Calculated properties

With RPBE//rev-vdW-DF2, we obtain for the elementary step SiH$_{2}$Cl$_{2}$* → SiHCl$_{2}$* + H* on CoSi$_{2}$(111) (Si termination) with CO pre-adsorbed at 3.6 per nm² (1.12 nm² cell) (remark: the reactant is unbound in this method, so this means little) an activation barrier relative to the adsorbed reactant of 0.94 eV.
Calculations on the reaction Si-C + CH3OH → Si-OCH3 + H-C of one molecule with one Si-C bond in Si$_{40}$O$_{40}$N$_{18}$C$_{10}$H$_{14}$ model of amorphous SiOCN with 11 at.% hydrogen (at one 1.86 Å bond picked as typical, with the attacked Si bonded to 2 O, 1 N and 1 C, and the leaving C to 2 H and 2 Si at angles of 109°, 110° and 112° to the bond) with r²SCAN+rVV10 (remark: this method missed its lab check on reaction energies; the glass is a bond-switching model; other bonds change too) yield an energy change on reaction, starting from the free gas and the gas-free glass (negative when favoured) of 1.36 eV.
Calculations on an isolated 1.11 nm thick (001) slab of nickel monosilicide (Pnma) (16 atomic layers, both faces Si-terminated and cut 0.59 Å above the next Ni layer, with 5.9 O atoms/nm² adsorbed in an ordered layer on the top face, 300 K, current along [100]) with RPBE on rescaled r²SCAN geometries (remark: not checked against measurements) yield a Sharvin conductance per width G$_{Sh}$/W at a Fermi-level offset of -0.2 eV of 6.17 G₀/nm, a Sharvin conductance per width G$_{Sh}$/W at a Fermi-level offset of -0.1 eV of 6.90 G₀/nm, a Sharvin conductance per width G$_{Sh}$/W at a Fermi-level offset of +0.1 eV of 6.54 G₀/nm and a Sharvin conductance per width G$_{Sh}$/W at a Fermi-level offset of +0.2 eV of 7.01 G₀/nm.
Calculations on an O atom (neighbours Ga at 1.85 Å (which has 4 O), Ga at 1.92 Å (4 O), In at 2.11 Å (5 O); 2.26 Å from the defect) at an O vacancy (charge +2; the missing O was bonded to 1 In and 2 Ga; nearest metals Ga at 2.0 Å, Ga at 2.3 Å, In at 2.5 Å, Ga at 2.9 Å and Ga at 3.1 Å) in amorphous In-Ga oxide (In:Ga = 1:2) (1 eV broadening, energy scale calibrated to ZnO's measured peak) with r²SCAN with half a core hole (remark: such values missed their lab check; a learned potential made the glass) yield an O K-edge absorption onset at a cross section of 0.25 Mb of 532.38 eV, a centre of gravity of the oxygen K-edge X-ray absorption spectrum over 528–548 eV of 538.89 eV, an O K-edge XANES peak energy (peak 1 of 2) of 535.8 eV and an O K-edge XAS peak position (peak 2 of 2) of 538.7 eV.
With ωB97M-V/SMD//B3LYP-D4 with no outer waters, we obtain for the aqueous conversion of [ReO2(C6H6O7)(OH)(H2O)] (distorted octahedral, singlet, ligand bound by 1 alcohol O and 1 carboxyl O, protonated at carboxyl O ×2) to [ReO3(C6H7O7)] (trigonal bipyramidal, singlet, ligand bound by 1 alcohol O and 1 carboxyl O, protonated at carboxyl O ×3) (balanced by liquid water; ligand, in any protonation state: citrate) (remark: not checked against measurements) a standard Gibbs free energy change at 25 °C of -20.8 kJ mol⁻¹.
Calculations on interstitial Pt in wurtzite CdSe (P63mc) with G0W0@r²SCAN + r²SCAN+rVV10 relaxation energies (remark: a lower state may be missing; spin-orbit coupling matters here, and is left out; less sure for a partly filled d or f shell; a charge may not be stable; not converged with the cell's size; not checked against measurements) yield a (2+/+) level relative to the valence band maximum of 0.46 eV.
Calculations on V_O defect in amorphous In-La oxide, In/La = 5/1 (12 sampled sites that can trap electrons, Fermi level at the conduction band minimum) with HSE06 (remark: a learned potential made the glass; not checked against measurements) yield a fraction of sites with stable charge state +2 of 83 % and a fraction of sites with stable charge state 0 of 17 %.
With transition-state theory on rev-vdW-DF2//r²SCAN+rVV10, we obtain for the reaction H2(g) + C2H5* → H* + C2H6(g) (exchange with a surface group; the molecule's H atom bonds to the surface group's C atom, and the rest of the molecule stays on the surface) at a surface Al atom on otherwise bare AlN(10$\bar{1}$0) (a neighbouring N bears H, 1.23 nm² cell) (remark: not checked against measurements) a log₁₀ of the rate of crossing the barrier from the gas, per free site, in s⁻¹, at p = 1 Torr and T = 1100 °C of 1.1, a log₁₀ of the rate of crossing the barrier from the gas, per free site, in s⁻¹, at p = 1 Torr and T = 1350 °C of 1.5 and a log₁₀ of the rate of crossing the barrier from the gas, per free site, in s⁻¹, at p = 1 Torr and T = 1600 °C of 1.8.
With HSE06, we obtain for a tantalum atom occupying a silicon lattice site in β-silicon nitride (with the pure elements as reservoirs) (remark: a hybrid suits this metal reservoir poorly; not checked against measurements) a defect formation energy ΔH$_{D}$,q (q = -4, E$_{F}$ = E$_{V}$) of 22.47 eV.
Calculations on an O atom (bonded to 3 In and 1 Zn; 3.09 Å from the defect) at interstitial H (charge +1; as a hydroxyl; nearest metals In at 2.4 Å, In at 2.4 Å, Ga at 2.4 Å, Zn at 2.6 Å and Zn at 3.2 Å) in amorphous 3:1:2 indium-gallium-zinc oxide with LAK on r²SCAN geometries (remark: such values missed their lab check; a learned potential made the glass) yield a nuclear quadrupole coupling constant C_Q of ¹⁷O of -1.01 MHz.
Calculations on Al(N(CH$_{3}$)$_{2}$)2F/Al-terminated D0₂₃-ZrAl$_{3}$(110) with rev-vdW-DF2 (remark: this method missed its lab check) yield an E$_{ads}$ (negative if bound) of -3.10 eV and an E$_{f}$ [Al(s)/CH$_{4}$(g)/NH$_{3}$(g)/HF(g)/H$_{2}$(g) references] of -1.13 eV.
With r²SCAN+rVV10, we obtain for 3-atom Ta nucleus on H-terminated Si(111) (1 H per top Si) (lowest form found, including any reaction with the surface) (remark: this method missed its lab check; it reacts with the surface, and a lower structure may well be missing) a cluster binding energy per atom vs. separated adatoms on the surface (positive = bound) of 1.31 eV.
Calculations on Al diffusion along the (10-12)[1-210] symmetric tilt grain boundary in hcp Ru with RPBE (remark: the same calculation in r2SCAN missed its lab check) yield a substitutional Al energy relative to the most stable Al site there of 0.00 eV, an energy of the Al_Ru–v_Ru pair above the most favourable Al configuration there of 1.31 eV and an energy difference between the Al interstitial or interstitialcy and the most stable state of Al there of 3.58 eV.
Calculations on the ligand transfer O* + WOF4 → O-WOF3* + F*, which hands F to a top Hf atom (originally bonded to 6 O) on bare m-HfO$_{2}$($\bar{1}$11) surface (1.31 nm² cell) with ωB97M-V//r²SCAN+rVV10 (remark: not checked against measurements; the ligand ends on another atom) yield an E$_{rxn}$ at the lowest-energy site found, separated reactants → product of -3.30 eV.
With r²SCAN+rVV10, we obtain for a free-standing (0001) film of 7 cation layers cut from α (corundum, R-3c) Al2O3 (indexed on a 4.8 × 4.8 × 13.0 Å cell, 2×2 cell, bare, doped with 2 Ca for Al and 1 O vacancy per 78 Å² cell, dopants in the second cation layer) (remark: not checked against measurements) a mean doping-induced bond-vector change in cation layer 7 from the dopant-side face of 0.00 Å.
With DD-PBE0 on HSE06 geometries, we obtain for Ir on In's site in bixbyite In2O3 (Ia-3) (charge +1, spin 1/2, on the In site with 6 O at a mean 2.18 Å, about Ci symmetry, nucleus: In with 6 O at 2.13 to 2.24 Å, 3.35 Å from the atom with the most spin, mean of 2 alike) a C$_{Q}$(¹¹⁵In) of 136 MHz and a spin density integrated over the atom's Voronoi cell of -0.001 electrons.
With LDA on r²SCAN+rVV10 geometries, we obtain for an MFM capacitor at 0 V (ferroelectric: Pca21 Hf$_{0.5}$Zr$_{0.5}$O$_{2}$ (111), both electrodes: Rh (111)) (6 cation planes thick, ordered alloy, fcc Rh strained to fit the film, abrupt single-domain model, polarization counted from cubic fluorite, with 1/2 O removed for each outermost cation at its top interface, at the bottom electrode) (remark: the same calculation in r2SCAN+rVV10 missed its lab check; includes any change in the interface's bonding) a ferroelectric modulation of the electron barrier height (polarisation away from minus towards the electrode) of -0.12 eV.
With ωB97X-D3(BJ), we obtain for gas-phase ligand exchange between SiHCl$_{3}$ and BBr$_{3}$ to form SiHBrCl$_{2}$ and BBr$_{2}$Cl a bond length r(Si–Cl) (reactant 1, reacting bond) of 2.03 Å, a Mayer's bond order for the reacting silicon-chlorine bond in the first-listed reactant of 1.22, a Hirshfeld atomic charge on silicon in reactant 1 of 0.35 e, an internuclear distance of the reacting B–Br bond in the second reactant of 1.89 Å, a MBO(B–Br) for the reacting bond in the second reactant of 1.38 and a Hirshfeld partial charge on the B atom of the second reactant of 0.09 e.
With ωB97M-V/SMD//B3LYP-D4, we obtain for the solution-phase Si-Si bond oxidation of Si(OH)$_{3}$-SiH(SiH$_{3}$)$_{2}$ (Si cluster model, oxidizer: H$_{2}$O$_{2}$, solvent: water) (3 further explicit waters, etchant at 1 mol/L, an alternative to the lowest path found, multistep oxidation) (remark: this method missed its lab check) a maximum Gibbs energy rise from the reactants or any minimum to a later transition state at 25 °C of 108.5 kJ mol⁻¹.
With transition-state theory on r²SCAN+rVV10, we obtain for the reaction SiH3CH3(g) → SiH2CH3* + H* (dissociative adsorption; SiH2CH3 goes to the P atom and H to the Ge atom) at the two atoms of one dimer (bare Ge and bare P) on clean Ge(001)-2x1 (2.56 nm² cell) (remark: this method missed its lab check on barriers) a log₁₀ of the rate of crossing the barrier from the gas, per free site, in s⁻¹, at p = 1 Torr and T = 300 °C of 1.0, a log₁₀ of the rate of crossing the barrier from the gas, per free site, in s⁻¹, at p = 1 Torr and T = 400 °C of 1.1, a log₁₀ of the rate of crossing the barrier from the gas, per free site, in s⁻¹, at p = 1 Torr and T = 500 °C of 1.1, a log10 of the rate coefficient in s⁻¹ for crossing the barrier out of the adsorbed state at 300 °C of 8.5, a log10 of the rate coefficient in s⁻¹ for crossing the barrier out of the adsorbed state at 400 °C of 9.0 and a log10 of the rate coefficient in s⁻¹ for crossing the barrier out of the adsorbed state at 500 °C of 9.4.
With HSE06 ΔSCF on r²SCAN geometries, we obtain for a Zn atom (neighbours O at 1.90, 1.92, 2.01 and 2.08 Å; nearest metal Ga at 3.01 Å; 2.35 Å from the defect) at an O vacancy (charge +2; the missing O was bonded to 2 In, 1 Ga and 1 Zn; nearest metals In at 2.3 Å, Zn at 2.3 Å, In at 2.9 Å, Ga at 2.9 Å and Ga at 3.4 Å) in amorphous In-Ga-Zn oxide (In:Ga:Zn = 2:3:1) (remark: not checked against measurements; a learned potential made the glass; without the cell's charged background, about 0.2 eV higher per unit of positive charge) a ΔBE(Zn 2p) relative to the Zn mean in the defect-free film of 0.01 eV.
With ωB97M-V//r²SCAN+rVV10, we obtain for the reaction La(THF)* + THF(g) → La(THF)2* at a top La atom (originally bonded to 8 Cl) on LaCl$_{3}$(10$\bar{1}$0) surface (1.96 nm² cell) (remark: not checked against measurements; a state may be metastable) a reaction energy of ligand uptake of -0.62 eV.
With ωB97M-V/SMD//B3LYP-D4 with 12 explicit outer waters, we obtain for the complex formation equilibrium [Cr(C$_{2}$H$_{8}$NO)(OH)(H$_{2}$O)$_{4}$]³⁺ + C$_{2}$H$_{7}$NO ⇄ [Cr(C$_{2}$H$_{7}$NO)(C$_{2}$H$_{8}$NO)(OH)(H$_{2}$O)$_{2}$]³⁺ + 2 H$_{2}$O in aqueous medium (ligand, in any protonation state: ethanolamine) (remark: this method missed its lab check; the method's mean absolute error on like measurements is 2.5 log units) a log10 of the association constant at 25 °C of 6.2 and a standard Gibbs energy of reaction (Δ$_{r}$G°) at 25 °C of -35.3 kJ mol⁻¹.
Calculations on NH$_{3}$(ads) on Mo(321) with an initial acetylacetonate coverage of 1.8 per nm² (1.67 nm² cell, acac: acetylacetonate) with RPBE//rev-vdW-DF2 (remark: the same calculation in rev-vdW-DF2 missed its lab check on clean surfaces; the layer has a lower arrangement that the search missed; the clean surface's cell may differ in width) yield a change in E$_{ads}$ with respect to the pristine surface (positive = less strongly bound) of 0.04 eV.